Simulation summary

PBE gives PbGe₇ (space group Amm2) a formation energy from the elements of 0.10 eV/atom. PBEsol gives Fe₄CoO₅ (space group I4/mmm) a formation energy from the elements of -0.84 eV/atom. PBE gives ordered AuAl₁.₂₅In₀.₇₅ (space group P4̄2m) a ρ of 8.496 g/cm3, an average nearest-neighbor distance ⟨d_NN⟩ of 2.670 Å, a lattice parameter along the a axis of 6.268 Å, a lattice parameter c of 6.305 Å and an In-site bond distance averaged over the first neighbor shell of 2.945 Å. PBEsol predicts that TiTaNbN₃ (space group Imm2) (+2.4% biaxial strain in the (010) plane) has a DOS within ~0.2 eV of E_F of 0.427 states/eV per atom, a strain energy per atom of 24.83 meV per atom and an average in-plane stress (tensile positive) of 15.10 GPa. PBE predicts that In2PSb (space group R3m) has a lowest zone-center optical phonon frequency (negative if imaginary) of 44.07 cm-1. PBE0 predicts that Cu₂InGaO₄ (space group P3̄m1) has a theoretical smallest direct gap of 3.260 eV. PBEsol gives BaSrScTaO₆ (space group P4₂/mmc) a mean atomic volume of 13.4 Å^3/atom. MACE-MPA-0 (machine-learned potential) gives CrMoO6 (space group P4212) a mean atomic volume of 14.1 Å^3/atom. LDA gives Au₃Sn (space group Pm3̄m) (remark: without LO-TO splitting) a top zone-centre optical mode of 153 cm-1. PBEsol predicts that Cd₂Sc₂AlGaO₈ (space group Pm) has a mean atomic volume of 12.0 Å^3/atom. PET-OMat-S (machine-learned potential) predicts that CuRu3Al2 (space group P-3m1) has an elastic constant C44 of 76.39 GPa, a polycrystalline Poisson's ratio ν (Hill average) of 0.309, an aggregate compressional wave velocity V_P of 6.071 km s⁻¹, a polycrystalline shear wave velocity of 3.193 km s⁻¹ and a θ_D^el of 448.3 K. PBEsol gives an atomically thin sheet of TiSnSSe₃ (+1% uniaxial strain along a shortest lattice vector) a DOS within ~0.2 eV of E_F of 0.211 states/eV per atom, a strain energy per atom of 0.602 meV per atom and a uniaxial membrane stress (negative in compression) of 0.559 N/m. PBE gives CuAu-I ordered In₀.₅Ga₀.₅As (remark: doubtful) a θ_D^el of 261.3 K. LDA predicts that Sb₂Ge₂Se₂S₃ (space group P3m1) has a mean atomic volume of 22.0 Å^3/atom. PBEsol predicts that Cr4ZnSiC2 (space group P-6m2) (-0.8% biaxial strain in the (0001) plane) has a lattice strain Δd/d_0 of the (0001) planes of 0.648 %. LDA gives an atomically thin sheet of HfTiSe₂Te₂ a DOS within ~0.2 eV of E_F of 0.385 states/eV per atom.